| formula | space group | functional | result |
|---|---|---|---|
| KLaMnWO6 | P2_1, monoclinic | r2SCAN+U | 3p orbital population per K atom (occupied states) 6.0; DOS-weighted average of E − E_VBM over occupied K 3p states -12.74 eV; 5d orbital population per La atom (occupied states) 1.1; DOS-weighted average of E − E_VBM over occupied La 5d states -3.69 eV; 4f orbital population per La atom (occupied states) 0.2; DOS-weighted average of E − E_VBM over occupied La 4f states -2.66 eV |
| FeCoNiPt | Pmmm, orthorhombic | r²SCAN | local magnetic moment on Fe 3.21 μB; local magnetic moment on Co 2.00 μB; local magnetic moment on Ni 0.80 μB; local magnetic moment on Pt 0.37 μB |
| RuCuZnAl | Pmmm, orthorhombic | r²SCAN | ωp 5.49 eV; r.m.s. Fermi speed 6.92 ×10⁵ m/s; ρ0 × λ 12.2 ×10⁻¹⁶ Ω m²; minimum plasma frequency 4.77 eV; largest principal plasma frequency 6.36 eV; ρ × λ (best axis) 9.94 ×10⁻¹⁶ Ω m² |
| C9H14N2O2S | P-1, triclinic | r2SCAN+rVV10 shifted to the HSE06 gap | index of refraction at 589 nm along a principal axis tilted 24° from b 1.58; refractive index n for 589 nm light polarised at 47° to the c axis 1.78; refractive index for 589 nm light polarised at an angle of 26° to the a-axis 2.08 |
| SmCuCd | P-62m, hexagonal | r²SCAN | interband imaginary permittivity ε″ at 0.5 eV 76; interband imaginary permittivity ε″ at 0.75 eV 50; interband imaginary permittivity ε″ at 1 eV 31; interband imaginary permittivity ε″ at 1.25 eV 21; interband imaginary permittivity ε″ at 1.5 eV 14; interband imaginary permittivity ε″ at 2 eV 18 |
| TaRhPt2 | P4/mmm, tetragonal | r²SCAN | bare intraband plasma frequency ħω_p 2.82 eV; smallest principal value of unscreened ħω_p 2.65 eV; lowest volume plasmon energy Ep 13.90 eV; solar absorptance at zero transmittance 43 %; visible light transmission (VLT) through a 10 nm film 10 %; hyperbolic bandwidth 0.00 eV |
| URu2Rh | P4/mmm | r²SCAN | ωp 5.59 eV; r.m.s. Fermi speed 5.21 ×10⁵ m/s; ρ0 × λ 8.64 ×10⁻¹⁶ Ω m²; minimum plasma frequency 5.21 eV; largest principal plasma frequency 5.78 eV; ρ × λ (best axis) 7.98 ×10⁻¹⁶ Ω m² |
| UIrGa | P-62m, hexagonal | r²SCAN | largest local spin moment inside an integration sphere 1.91 μB |